DFT results

non-crystalline SiO2 with 4.1 surface OH groups per square nanometer, reaction O-H* + HfCp2Cl2 → O-Hf(C5H5)2Cl* + HCl (HfCp2Cl2 = dichlorobis(cyclopentadienyl)hafnium) at a full inhibitor layer of (dimethylamino)trimethylsilane (bound by SiMe3(NMe2) + H* → SiC3H9* + C2H7N; 2.8 per nm²), 1.45 nm² cell, gas at 10 Pa by transition-state theory on ωB97M-V//r²SCAN+rVV10 (remark: not checked against measurements; a higher saddle may lie on the way; one patch of a glass that a learned potential made; the slab has a lower form; with estimated vibrations) -> log k (base 10, k in s⁻¹) for the surface reaction from the adsorbed state at 250 °C -17.4
EtNH2 adsorbed on Si0.5Ge0.5(100)-(2×1), with one H on each dimer atom, coverage 0.82 per nm², intact by HSE06-D3//r²SCAN+rVV10 (remark: not checked against measurements; one random arrangement of the alloy) -> adsorption energy E_ads (negative = exothermic) -0.37 eV
β-Si3N4(0001) with 6.0 F and 6.0 NH per nm², etch step (*N)2(*NH)SiF + HF(g) + HF(g) → (*N)2SiF2···*NH2 + HF(g) (HF adding across the Si-N back bond (to *NH), with a second HF as the proton's relay), 1.50 nm² cell by transition-state theory on HSE06-D3(BJ)//r²SCAN+rVV10 (remark: r2SCAN+rVV10 missed its lab check on barriers; a lower path may exist) -> log10(k/s⁻¹) for barrier crossing from the adsorbed state at 25 °C -8.4, log10(k/s⁻¹) for barrier crossing from the adsorbed state at 250 °C -0.5, log10(k/s⁻¹) for barrier crossing from the adsorbed state at 600 °C 3.6
gaseous TiI4, name: titanium tetraiodide by B2GP-PLYP-D3(BJ)//ωB97X-D3(BJ) (remark: not checked against measurements) -> ionization energy (adiabatic) 9.08 eV, adiabatic electron affinity 2.53 eV
dissociative ionization of gaseous W(C6H6)(CO)3 to W(CO)3⁺ + C6H6 + 2e⁻ by electron impact by B2GP-PLYP-D3(BJ)//ωB97X-D3(BJ) (remark: not checked against measurements) -> thermochemical threshold at 0 K 11.77 eV
one Ir atom on free-standing graphene with a six-atom hole (one ring) whose 6 rim atoms are replaced by N, where it lands, in a periodic sheet of 66 atoms by r²SCAN+rVV10 -> work function on the side with the atom 4.11 eV
clean C54-TiSi2(001) slab, surface Ti atom (bonded to 8 Si, and to Cl of the adsorbate; level with the adsorbate-free surface's top heavy atom; one of 2 alike) beside reacted TaCl5 (split into Cl4Ta (on Si and Ti) and Cl (on Ti)), coverage 0.64 per nm² by r²SCAN ΔSCF on r²SCAN+rVV10 geometries (remark: its lab check passed, but had no case like this; the thin slab distorts; the surface is metastable, as it has a lower form; its calibration, in a metal, may not carry over; other products may be lower) -> EB(Ti 2p3/2) (EF = 0, calibrated to one experimental line) 453.96 eV
parallel bilayer of SnS2 on H-MoTe2 midway between AbA BcA and AbA CaB stacking, sites lettered from the bottom, anions in capitals, strained to a common lattice by rev-vdW-DF2 (remark: not checked against measurements; rough, as the gap is nearly or fully closed; sensitive to the choice of valence shells) -> relative energy vs. AbA BcA stacking 34.41 meV per unit cell, interlayer separation measured between the facing planes of atoms 3.302 angstrom
CH2NH2(a) → CHNH2(a) + H(a) on the Si-terminated (112) face of the tetragonal polymorph of WSi2 by harmonic transition-state theory on r²SCAN+rVV10//rev-vdW-DF2 (remark: the same calculation in rev-vdW-DF2 missed its lab check on barriers; the barrier may be too low, as DFT didn't follow the whole path) -> log10 of the forward rate constant in s⁻¹ at 200 °C 1.7, log10 of the forward rate constant in s⁻¹ at 300 °C 3.8, log10 of the forward rate constant in s⁻¹ at 400 °C 5.2
2-atom In cluster on the bare GaN(10-10) surface, lowest form found, unreacted with the surface by HSE06+D3(BJ)//r²SCAN+rVV10 (remark: the same calculation in r2SCAN+rVV10 missed its lab check) -> Eb = (E_slab + n E_atom − E_cluster/slab)/n 2.37 eV
the gas-phase dissociative ionization e⁻ + AsO(OH)2 → As(OH)2 + O⁺ + 2 e⁻ by ωB97M-V//ωB97X-D3(BJ) (remark: not checked against measurements) -> thermochemical threshold at 0 K 17.31 eV
gaseous BH3(NHMe2), name: (dimethylamine)trihydridoboron by binary-encounter-Bethe (BEB) theory on Hartree-Fock orbitals with an ωB97M-V threshold (remark: not checked against measurements) -> electron-impact ionization rate constant (Maxwellian EEDF, Te = 2 eV) 2.6e-16 m³/s, electron-impact ionization rate constant (Maxwellian EEDF, Te = 3 eV) 2.2e-15 m³/s, electron-impact ionization rate constant (Maxwellian EEDF, Te = 5 eV) 1.4e-14 m³/s, electron-impact ionization rate constant (Maxwellian EEDF, Te = 10 eV) 7.6e-14 m³/s
Pca2₁ Hf0.5Zr0.5O2 with 6.25% Al on cation sites, compensated by vacancies on 1.56% of O sites, (001) film at 0% biaxial strain, one quasi-random Hf15Zr15Al2O63 cell, single domain, axis 1 the long one and 3 along the polarization as counted from fluorite by r²SCAN+rVV10 (remark: not checked against measurements) -> elastic stiffness C11 327 GPa, elastic stiffness C22 391 GPa, elastic stiffness C33 398 GPa, elastic stiffness C23 132 GPa, elastic stiffness C13 98 GPa, elastic stiffness C12 129 GPa
stack of α-In2Se3 (fourfold side down), α-In2Se3 (fourfold side up) and α-In2Se3 (fourfold side down) (bottom to top) in AbBcA BcAaB AbBcA stacking, sites lettered from the bottom, anions in capitals by r²SCAN+rVV10 (remark: not checked against measurements) -> ⟨φ⟩_2 − ⟨φ⟩_1 (layer averages of the electrostatic potential at the atoms, numbered from the lowest layer) 5.5 mV, transferred electron density Δn from layer 1 (lower) to layer 2 (upper) -0.01 ×10¹² cm⁻², ⟨φ⟩_3 − ⟨φ⟩_2 (layer averages of the electrostatic potential at the atoms, numbered from the lowest layer) -16.1 mV, transferred electron density Δn from layer 2 (lower) to layer 3 (upper) 0.05 ×10¹² cm⁻²
additional copper atom in the amorphous HfO2 matrix, mean over cells' lowest sites by HSE06 on r²SCAN geometries (remark: not checked against measurements; a learned potential made the glass) -> double donor level (+1/+2) above Ev 2.27 eV
nonpolar orthorhombic Pbcn polymorph of Hf0.5Zr0.5O2 at an Te cation fraction of 12.5%, stress-free, one quasi-random Hf14Zr14Te4O64 cell by HSE06 on r²SCAN+rVV10 geometries (remark: not checked against measurements) -> theoretical band gap (counting any defect levels) 4.56 eV
Mo–Os pair (neutral atoms, isolated), lowest electronic state found, the interaction energy over the bare nuclei's repulsion by scalar-relativistic r²SCAN (remark: not checked against measurements) -> ratio of the interatomic potential to the unscreened nuclear Coulomb repulsion at 0.8 Å 0.0113, ratio of the interatomic potential to the unscreened nuclear Coulomb repulsion at 0.9 Å 0.00745, ratio of the interatomic potential to the unscreened nuclear Coulomb repulsion at 1 Å 0.00492
the gas-phase dissociative ionization e⁻ + ZrOCl2 → ZrOCl + Cl⁺ + 2 e⁻ by r²SCAN-D4//ωB97X-D3(BJ) (remark: not checked against measurements) -> thermochemical threshold at 0 K 18.05 eV
gas-phase dissociative electron attachment e⁻ + InH2(NMe3) → InH(NMe3) + H⁻ by B2GP-PLYP-D3(BJ)//ωB97X-D3(BJ) (remark: not checked against measurements) -> thermochemical threshold at 0 K 1.03 eV
wurtzite-type Al0.67Sc0.33N with lanthanum substituted on 8.33% of the cation sites, (0001) film at +2% biaxial strain, one quasi-random Al28Sc16La4N48 cell by r2SCAN (remark: the same calculation in r2SCAN+rVV10 missed its lab check) -> kt^2 23.7 %
the third transition state in the aqueous cleavage of the Ga-As bond of Ga(OH)2(H2O)-AsH2 (a cluster model of GaAs) by H3PO4, 2 further explicit waters, etchant at 1 mol/L, a path on which the metal first binds the new group; at this point: Ga-As breaks by ωB97M-V/SMD//B3LYP-D4 -> Ga-As Wiberg bond order (bond to the leaving group) 0.23, IAO atomic charge at the Ga centre 1.31 e, leaving-arsenic IAO charge 0.20 e
amorphous mixed oxide of indium, gallium and zinc in the atomic proportions 2:1:1, O atom (bonded to 2 In and 1 Ga at 1.84 to 2.13 Å), defect-free, quenched sample 5 by LAK on r²SCAN geometries (remark: such values missed their lab check; a learned potential made the glass) -> ¹⁷O QCC (C_Q) 4.04 MHz
diamond cubic Si (space group #227), Mn–B complex (Mn_i–B_Si), charge 0, spin 2, about Cs symmetry, nucleus: B with 4 Si at 2.08 to 2.15 Å and 1 Mn at 2.25 Å, part of the defect, 2.25 Å from the atom with the most spin by r²SCAN on HSE06 geometries (remark: in a test radical the isotropic part was over 25% off the all-electron value) -> ¹¹B Fermi contact term A_iso -3.52 MHz, b(¹¹B) (A∥ = a + 2b) 0.72 MHz
amorphous InGaZnO4 generated with a cooling rate of 3 K/ps, O atom (bonded to 1 Ga and 2 Zn; 2.82 Å from the defect) at an O vacancy holding two H (charge 0; as two H on metals; the missing O was bonded to 1 In, 1 Ga and 1 Zn; nearest metals Zn at 2.1 Å, In at 2.1 Å, Zn at 2.7 Å, Ga at 3.0 Å and Ga at 3.1 Å) by HSE06 on r²SCAN geometries (remark: such values missed their lab check; a learned potential made the glass) -> ¹⁷O QCC (C_Q) 5.02 MHz
Cu–CH3CH(CH3)NC(CH3)NC(CH3)CH3 bond cleavage in adsorbed Cu(CH3CH(CH3)NC(CH3)NC(CH3)CH3) on Cu(111), with both fragments staying adsorbed by r²SCAN+rVV10//rev-vdW-DF2 (remark: the same calculation in rev-vdW-DF2 missed its lab check) -> activation energy from the adsorbed reactant 0.92 eV
tetragonal AlGeNa (space group #129), r2SCAN structure by r²SCAN+SOC -> average Fermi velocity 4.40 ×10⁵ m/s
clean AlN(11-20) surface, reaction AlCH3(g) → AlCH3* (adsorption of a growth species), 1.07 nm² cell by RPBE//r²SCAN+rVV10 (remark: not checked against measurements) -> adsorption energy (negative if bound) -2.02 eV
S in place of one Si atom in the top plane of the Ru/Si-terminated CsCl-type RuSi(110) surface, S relaxes off the site by rev-vdW-DF2 (remark: this method missed its lab check on pure metals) -> S_Si defect formation energy with chemical potentials from gas-phase H2S minus H2 for S and the elemental solid for Si 0.43 eV, energy change on moving the impurity to this site from an equivalent site 4.2 Å below the surface -1.42 eV
cubic Ta (space group #229), in shear on (001) along [100], other stresses relaxed by r2SCAN -> strain normal to the shear plane at 21% shear strain 0.6 %, strain normal to the shear plane at 21.9% shear strain 0.2 %, strain normal to the shear plane at 22.3% shear strain -0.2 %
solid Mo2(C8H18N2)3 (C8H18N2 has SMILES CC(C)[N-]CC[N-]C(C)C), molecular crystal, space group C2/c, 2 formula units per primitive cell by r²SCAN-D4//rev-vdW-DF2 (remark: the same calculation in rev-vdW-DF2 missed its lab check on differences between like compounds) -> E_sub (no ZPE or thermal corrections) 129.9 kJ mol⁻¹, heat of sublimation at 298 K (approximated as static energy − 2RT) 124.9 kJ mol⁻¹, DFT-D4 dispersion term in the electronic sublimation energy 96.8 kJ mol⁻¹
polar orthorhombic (Pca21) HfO2 with Lu on 6.25% of the cation sites and Nb on 6.25% of the cation sites, stress-free, one quasi-random Hf28Lu2Nb2O64 cell, uniform polarization reversal with the polar and spacer layers swapping roles by r²SCAN+rVV10 (remark: not checked against measurements) -> energy offset of the reversed-polarization state from the starting state, without dopant migration -1.0 meV per formula unit, switched charge density along c divided by two (Ps) 54.2 μC cm⁻²
amorphous mixed oxide of indium, gallium and zinc in the atomic proportions 1:3:2, Zn atom (bonded to 4 O; 3.69 Å from the defect) at an O vacancy holding one H (charge +1; as H on metal; the missing O was bonded to 1 In, 1 Ga and 2 Zn; nearest metals Ga at 1.8 Å, Zn at 1.9 Å, In at 2.4 Å, Zn at 2.6 Å and Ga at 3.6 Å) by LAK on r²SCAN geometries (remark: such values missed their lab check; a learned potential made the glass) -> ⁶⁷Zn quadrupolar coupling constant C_Q -22.3 MHz